When a Ga atom (bonded to 4 O at 1.81 to 1.87 Å) in amorphous In-Ga mixed oxide with a molar In-to-Ga ratio of 2:1 (pristine structure from quench run 5) is calculated with r²SCAN (remark: such values missed their lab check; a learned potential made the glass), the quadrupole coupling C_Q of ⁷¹Ga is -22.1 MHz and the field-gradient asymmetry η is 0.89.
We ran r²SCAN on a Ga atom (neighbours O at 1.86, 1.86, 1.88 and 2.04 Å; H at 1.77 Å; nearest metal Ga at 2.79 Å; 1.77 Å from the defect) at an O vacancy holding two H (charge +2; as one H on metal and a hydroxyl; the missing O was bonded to 2 Ga and 1 Zn; nearest metals Ga at 1.7 Å, Ga at 1.9 Å, Zn at 2.3 Å, Zn at 2.7 Å and Ga at 3.4 Å) in amorphous Ga-Zn mixed oxide with a molar Ga-to-Zn ratio of 1:1 (remark: such values missed their lab check; a learned potential made the glass) and found that its quadrupole coupling C_Q of ⁷¹Ga is 13.2 MHz and its field-gradient asymmetry η is 0.84.
We ran r²SCAN on a Ga atom (bonded to 4 O; 3.65 Å from the defect) at interstitial H (charge +1; as a hydroxyl; nearest metals Ga at 2.4 Å, Ga at 2.5 Å, Ga at 2.6 Å, Ga at 3.0 Å and Ga at 3.4 Å) in amorphous In-Ga mixed oxide with a molar In-to-Ga ratio of 1:5 (remark: such values missed their lab check; a learned potential made the glass; the sign means little, as η is near 1) and found that its quadrupole coupling C_Q of ⁷¹Ga is -10.5 MHz and its field-gradient asymmetry η is 0.92.
We ran HSE06 on r²SCAN geometries on a Ga atom (bonded to 4 O at 1.82 to 1.95 Å) in In-Ga-Zn oxide (amorphous, 1:4:1 metal atomic ratio) (pristine structure from quench run 7) (remark: such values missed their lab check; a learned potential made the glass) and found that its quadrupole coupling C_Q of ⁷¹Ga is -17.7 MHz.
We ran r²SCAN on a Ga atom (bonded to 4 O; 2.92 Å from the defect) at an O vacancy with one H 3.2 Å away (charge -1; as H on metal; the missing O was bonded to 1 In and 2 Ga; the metals nearest to the vacant site are In at 1.7 Å, Ga at 1.7 Å, Ga at 2.2 Å, Ga at 2.6 Å and Ga at 3.5 Å) in amorphous In-Ga oxide (In:Ga = 1:1) (remark: such values missed their lab check; a learned potential made the glass; metals trap two of the electrons, and in HSE06 such forms are almost never as stable as charge +1; includes a lasting rearrangement of the glass) and found that its quadrupole coupling C_Q of ⁷¹Ga is 9.9 MHz and its field-gradient asymmetry η is 0.40.
When a Ga atom (bonded to 4 O; 3.04 Å from the defect) (the higher in coupling of 2 such) at an O vacancy holding two H (charge 0; as two H on metals; the missing O was bonded to 3 Ga; nearest metals Ga at 1.8 Å, Ga at 2.1 Å, Ga at 2.2 Å, Ga at 3.1 Å and Zn at 3.4 Å) in amorphous Ga-Zn mixed oxide with a molar Ga-to-Zn ratio of 5:1 is calculated with r²SCAN (remark: such values missed their lab check; a learned potential made the glass; the sign means little, as η is near 1), the quadrupole coupling C_Q of ⁷¹Ga is 17.1 MHz and the field-gradient asymmetry η is 0.94.
We ran LAK on r²SCAN geometries on a Ga atom (bonded to 4 O; 3.81 Å from the defect) at an O vacancy holding one H (charge -1; as H on metal; the missing O was bonded to 1 In, 1 Ga and 1 Zn; nearest metals Ga at 1.6 Å, In at 1.9 Å, Zn at 1.9 Å, Ga at 3.2 Å and In at 3.5 Å) in InGaZnO4 quenched into the amorphous state at 3 K ps⁻¹ (remark: such values missed their lab check; a learned potential made the glass; metals trap two of the electrons, and in HSE06 such forms are almost never as stable as charge +1; includes a lasting rearrangement of the glass) and found that its quadrupole coupling C_Q of ⁷¹Ga is -9.9 MHz.
When a Ga atom (neighbours O at 1.84, 1.85 and 1.88 Å; H at 1.54 Å; nearest metal Zn at 3.11 Å; 1.54 Å from the defect) at interstitial H (charge -1; as H on metal; nearest metals Ga at 1.5 Å, Ga at 2.6 Å, Ga at 2.8 Å, Ga at 3.1 Å and Zn at 3.1 Å) in amorphous Ga-Zn mixed oxide with a molar Ga-to-Zn ratio of 2:1 is calculated with r²SCAN (remark: such values missed their lab check; a learned potential made the glass; usually not the lowest form at this charge; includes a lasting rearrangement of the glass), the quadrupole coupling C_Q of ⁷¹Ga is -22.3 MHz and the field-gradient asymmetry η is 0.20.
We ran HSE06 on r²SCAN geometries on a Ga atom (bonded to 5 O at 1.89 to 2.16 Å) (the lower in coupling of 2 such) in Ga2O3 in the amorphous phase (pristine structure from quench run 6) (remark: such values missed their lab check; a learned potential made the glass) and found that its quadrupole coupling C_Q of ⁷¹Ga is -18.0 MHz.
We ran HSE06 on r²SCAN geometries on a Ga atom (bonded to 5 O; 2.54 Å from the defect) at an O vacancy holding one H (charge +1; as H on metal; the missing O was bonded to 2 In and 2 Ga; nearest metals Ga at 1.9 Å, In at 2.3 Å, Ga at 2.5 Å, In at 2.8 Å and Ga at 3.6 Å) in amorphous In-Ga-Zn oxide (In:Ga:Zn = 2:3:1) (remark: such values missed their lab check; a learned potential made the glass) and found that its quadrupole coupling C_Q of ⁷¹Ga is 24.7 MHz.
When a Ga atom (bonded to 5 O; 3.47 Å from the defect) at interstitial H (charge -1; as H on metal; nearest metals In at 1.8 Å, In at 1.9 Å, Ga at 2.6 Å, Ga at 3.0 Å and Ga at 3.1 Å) in amorphous In-Ga mixed oxide with a molar In-to-Ga ratio of 1:2 is calculated with LAK on r²SCAN geometries (remark: such values missed their lab check; a learned potential made the glass; usually not the lowest form at this charge; includes a lasting rearrangement of the glass), the quadrupole coupling C_Q of ⁷¹Ga is 11.5 MHz.
When a Ga atom (with a share of the trapped electrons; neighbours O at 1.98, 1.98 and 2.12 Å; nearest metal Ga at 3.11 Å; 2.49 Å from the defect) at interstitial H (charge -1; as a hydroxyl; nearest metals Zn at 2.5 Å, Ga at 2.5 Å, Zn at 2.6 Å, Ga at 2.7 Å and Zn at 2.8 Å) in amorphous Ga-Zn mixed oxide with a molar Ga-to-Zn ratio of 1:2 is calculated with HSE06 on r²SCAN geometries (remark: such values missed their lab check; a learned potential made the glass; it may ionize in a larger cell; metals trap two of the electrons, and in HSE06 such forms are almost never as stable as charge +1; the sign means little, as η is near 1), the quadrupole coupling C_Q of ⁷¹Ga is -20.6 MHz and the field-gradient asymmetry η is 0.97.